DFT results

[r2SCAN] Cr₅Rh (Cmmm, No. 65): Fermi-level DOS projected onto Cr 3d orbitals (per eV per Cr atom) = 0.45, Fermi-level DOS projected onto Rh 4d orbitals (per eV per Rh atom) = 0.75
[r2SCAN] Zr2RhSi (Amm2): unscreened intraband plasma energy = 3.79 eV, minimum Drude plasma frequency over polarization directions = 3.09 eV, lowest plasmon frequency = 16.42 eV, quasi-static Q_LSPR (−ε1/ε2) at 633 nm = 0.10, total solar absorptance of an opaque surface = 42 %, visible light transmission (VLT) through a 10 nm film = 21 %